Calculated properties

The point defect Ti(i) in 4H-SiC (space group No. 186) (4H polytype, charge +3, spin 1/2, about Cs symmetry, nucleus: C with 4 Si at 1.91 to 2.13 Å and 1 Ti at 1.96 Å, 1.96 Å from the atom with the most spin) was studied in HSE06, where its isotropic ¹³C hyperfine coupling constant equals -4.25 MHz, its dipolar ¹³C hyperfine coupling constant T (A∥ = a_iso + 2T) equals -2.10 MHz, its ∫(ρ↑ − ρ↓) dV over the atom's Voronoi cell equals 0.017 electrons and its integrated p spin density inside the atomic PAW sphere equals 0.004 electrons.